First-principles data

Within r2SCAN, IrGe (P2_13) (at the lattice parameters of CoGe) (remark: without LO-TO splitting) is found to have a highest Γ-point phonon frequency of 328 1/cm.
ScAlN2 (Pmc2_1) was studied in vdW-DF-cx (remark: doubtful: it includes the strain energy of another functional's geometry), where its formation energy equals -1.87 eV atom⁻¹.